First-principles data

Crystal, Symmetry, Theory, Lattice parameter along the a axis [Å], Cell parameter along the c axis [Å], ρ_calc [g/cm^3], Mean nearest-neighbour (NN) spacing [Å]
Ti₃Cr₂C₂N₃, No. 160, PBEsol, 2.972, 35.80, 5.704, 2.062